Simulation summary

## gaseous PbBr2⁻, doublet, anion of: lead dibromide
ωB97X-D3(BJ) results
stockholder (Hirshfeld) charge on Pb: -0.08 e
Hirshfeld charge per Br atom: -0.46 e
Hirshfeld spin population on the Pb atom: 0.89
Hirshfeld spin density on each bromine atom: 0.05

## gaseous PbO2⁻, doublet, anion of: lead dioxide
ωB97X-D3(BJ) results
stockholder (Hirshfeld) charge on Pb: 0.12 e
lowest Hirshfeld (stockholder) charge at any one oxygen centre: -0.67 e
highest Hirshfeld charge on any O atom: -0.45 e
Hirshfeld spin population on the Pb atom: 0.02
lowest Hirshfeld atomic spin density among the O atoms: 0.04
highest O Hirshfeld spin population: 0.94